Calculated properties

Formula & System & Theory & Remark & Result \\
\hline
the gas-phase ligand exchange Rh(hfac)(CO)2 + Zn(C2H5)2 → Rh(C2H5)(CO)2 + Zn(C2H5)(hfac) & hfac: hexafluoroacetylacetonate & r2SCAN-D4//ωB97X-D3(BJ) & not checked against measurements & activation enthalpy at 298 K relative to the separated reactants on the singlet surface -1.1 kJ/mol \\
gas-phase reaction MoOCl4 + Si(CH3)(OSiH3)3 → Mo(OSi(OSiH3)3)(CH3)Cl4 & second reactant: a molecular model of a methyl; surface modeled: a low-k organosilicate & PBE0-D3(BJ)//ωB97X-D3(BJ) (ωB97X-V for some structures) & not checked against measurements; a lower saddle may exist & activation enthalpy at 298 K relative to the separated reactants on the singlet surface 202.0 kJ/mol \\
the gas-phase ligand exchange TiH3Cl + SiH4 → TiH4 + SiH3Cl & - & PW6B95-D3(BJ)//ωB97X-D3(BJ) & not checked against measurements; the saddle lies below the separated products & activation enthalpy at 298 K relative to the separated reactants on the singlet surface 81.2 kJ/mol \\
reaction of MoBr$_{4}$ with HCOOH to form Mo(HCOO)Br$_{3}$ and HBr in the gas phase & - & PW6B95-D3(BJ)//ωB97X-D3(BJ) & the same calculation in ωB97M-V missed its lab check on activation energies & TS enthalpy relative to isolated reactants (triplet surface, T = 298 K) 35.6 kJ/mol \\
gas-phase silylation Ni(Me-amd)2 + SiH4 → Ni(Me-amd)(SiH3) + HMe-amd & HMe-amd: N,N'-dimethylacetamidine, Me-amd: N,N'-dimethylacetamidinate & PBE0-D3(BJ)//ωB97X-D3(BJ) & not checked against measurements; the saddle lies below the separated products; part of the path wasn't followed, so the barrier may be higher & activation enthalpy at 298 K relative to the separated reactants on the singlet surface 53.0 kJ/mol \\
homogeneous gas reaction in which RuOF$_{4}$ and BCl$_{3}$ swap ligands to yield RuOClF$_{3}$ and BCl$_{2}$F & - & ωB97M-V//ωB97X-D3(BJ) & not checked against measurements; part of the path wasn't followed, so the barrier may be higher & activation enthalpy at 298 K relative to the separated reactants on the singlet surface 16.2 kJ/mol \\
the gas-phase protolysis Ir(MeCp)(chd) + HBr → Ir(chd)Br + MeCpH & MeCpH: 1-methylcyclopentadiene, chd: 1,3-cyclohexadiene & r2SCAN-D4//ωB97X-D3(BJ) & the same calculation in ωB97M-V missed its lab check on activation energies; the saddle lies below the separated products & activation enthalpy at 298 K relative to the separated reactants on the singlet surface 71.6 kJ/mol \\
homogeneous gas reaction in which NbH$_{2}$Cl$_{3}$ and SiH$_{4}$ swap ligands to yield NbH$_{3}$Cl$_{2}$ and SiH$_{3}$Cl & - & PBE0-D3(BJ)//ωB97X-D3(BJ) & not checked against measurements; a lower saddle may exist & activation enthalpy at 298 K relative to the separated reactants on the singlet surface 65.6 kJ/mol \\
gas-phase oxidative addition Rh(hfac)(CO)$_{2}$ + Si$_{2}$H$_{6}$ → Rh(SiH$_{3}$)$_{2}$(hfac)(CO)$_{2}$, hfac = 1,1,1,5,5,5-hexafluoropentane-2,4-dionate & hfac: hexafluoroacetylacetonate & ωB97M-V//ωB97X-D3(BJ) & this method missed its lab check on activation energies & activation enthalpy at 298 K relative to the separated reactants on the singlet surface 65.9 kJ/mol \\
gas-phase protolysis Rh(C2H4)2(acac) + HBr → Rh(C2H4)2Br + Hacac & Hacac: acetylacetone (enol), acac: acetylacetonate & r2SCAN-D4//ωB97X-D3(BJ) & the same calculation in ωB97M-V missed its lab check on activation energies; the saddle lies below the separated products & activation enthalpy at 298 K relative to the separated reactants on the singlet surface 5.3 kJ/mol \\
the gas-phase oxidative addition RuCl4 + HI → RuHCl4I & - & r2SCAN-D4//ωB97X-D3(BJ) & the same calculation in ωB97M-V missed its lab check on activation energies; a ground state's spin is unsure; spin-contaminated; a far lower saddle may exist & TS enthalpy relative to isolated reactants (triplet surface, T = 298 K) 73.8 kJ/mol \\
gas-phase oxidative addition Rh[MeNC(Me)NMe](CO)$_{2}$ + N$_{2}$H$_{4}$ → Rh[MeNC(Me)NMe](NH$_{2}$)$_{2}$(CO)$_{2}$ & Me-amd: N,N'-dimethylacetamidinate & ωB97M-V//ωB97X-D3(BJ) & this method missed its lab check on activation energies; spin-contaminated & activation enthalpy at 298 K relative to the separated reactants on the singlet surface 209.5 kJ/mol \\
protolytic ligand substitution of MoBr$_{4}$(g) with (CH$_{3}$)$_{3}$CNH$_{2}$(g) that produces Mo((CH$_{3}$)$_{3}$CNH)Br$_{3}$(g) and releases HBr(g) & - & PW6B95-D3(BJ)//ωB97X-D3(BJ) & the same calculation in ωB97M-V missed its lab check on activation energies & TS enthalpy relative to isolated reactants (triplet surface, T = 298 K) 38.8 kJ/mol \\
the gas-phase silylation Ir(acac)(CO)2 + Si2Cl6 → Ir(SiCl3)(CO)2 + SiCl3OC(CH3)(CHC(CH3)(O)) & acac: acetylacetonate & r2SCAN-D4//ωB97X-D3(BJ) & not checked against measurements; part of the path wasn't followed, so the barrier may be higher & activation enthalpy at 298 K relative to the separated reactants on the singlet surface 143.2 kJ/mol \\
gas-phase ligand exchange Mo((CH3)3CN)2Cl2 + SiH3N(CH3)2 → Mo((CH3)3CN)2(N(CH3)2)Cl + SiH3Cl & - & PW6B95-D3(BJ)//ωB97X-D3(BJ) & not checked against measurements & activation enthalpy at 298 K relative to the separated reactants on the singlet surface 9.2 kJ/mol \\
reaction of WOF$_{4}$ with PH$_{3}$ to form WO(PH$_{2}$)F$_{3}$ and HF in the gas phase & - & PW6B95-D3(BJ)//ωB97X-D3(BJ) & the same calculation in ωB97M-V missed its lab check on activation energies & activation enthalpy at 298 K relative to the separated reactants on the singlet surface 111.9 kJ/mol \\
homogeneous gas reaction in which NbH$_{2}$F$_{3}$ and SiH$_{4}$ swap ligands to yield NbH$_{3}$F$_{2}$ and SiH$_{3}$F & - & CCSD(T)//ωB97X-D3(BJ) & not checked against measurements; its basis overbinds saddles with such heavy atoms, so the barrier is probably too low & activation enthalpy at 298 K relative to the separated reactants on the singlet surface 32.0 kJ/mol \\
reaction of SiF$_{4}$ with CH$_{3}$CH(CH$_{3}$)OH to form SiF$_{3}$OCH(CH$_{3}$)$_{2}$ and HF in the gas phase & - & r2SCAN-D4//ωB97X-D3(BJ) & the same calculation in ωB97M-V missed its lab check on activation energies & activation enthalpy at 298 K relative to the separated reactants on the singlet surface 57.8 kJ/mol \\
reaction of SiHCl$_{2}$N(CH$_{3}$)$_{2}$ with HCl to form SiCl$_{3}$N(CH$_{3}$)$_{2}$ and H$_{2}$ in the gas phase & - & ωB97M-V//ωB97X-D3(BJ) & this method missed its lab check on activation energies & activation enthalpy at 298 K relative to the separated reactants on the singlet surface 150.2 kJ/mol \\
the gas-phase ligand exchange Mo((CH3)3CN)2(N(CH3)2)2 + SiH2Cl2 → MoH((CH3)3CN)2(N(CH3)2) + SiHCl2N(CH3)2 & - & PW6B95-D3(BJ)//ωB97X-D3(BJ) & not checked against measurements & activation enthalpy at 298 K relative to the separated reactants on the singlet surface -15.4 kJ/mol \\
gas-phase formation of Zr(SiHCl$_{2}$)F$_{3}$ and HF from ZrF$_{4}$ and SiH$_{2}$Cl$_{2}$ by silylation & - & PBE0-D3(BJ)//ωB97X-D3(BJ) & not checked against measurements; the saddle lies below the separated products & activation enthalpy at 298 K relative to the separated reactants on the singlet surface 187.4 kJ/mol \\
gas-phase oxidative addition Ru(cymene) + H2S → RuH(cymene)(SH) & cymene: p-cymene & r2SCAN-D4//ωB97X-D3(BJ) (ωB97X-V for some structures) & the same calculation in ωB97M-V missed its lab check on activation energies & TS enthalpy relative to isolated reactants (triplet surface, T = 298 K) -108.8 kJ/mol \\
the gas-phase reaction MoCp2 + Si(OH)(CH3)(OSiH3)2 → MoH(OSi(CH3)(OSiH3)2)Cp2 & second reactant: a molecular model of a silanol beside a methyl; surface modeled: a low-k organosilicate & PBE0-D3(BJ)//ωB97X-D3(BJ) & not checked against measurements & activation enthalpy at 298 K relative to the separated reactants on the singlet surface 17.1 kJ/mol \\
homogeneous gas reaction in which InF$_{3}$ and GeH$_{4}$ swap ligands to yield InHF$_{2}$ and GeH$_{3}$F & - & CCSD(T)//ωB97X-D3(BJ) & not checked against measurements; its basis overbinds saddles with such heavy atoms, so the barrier is probably too low & activation enthalpy at 298 K relative to the separated reactants on the singlet surface 14.0 kJ/mol \\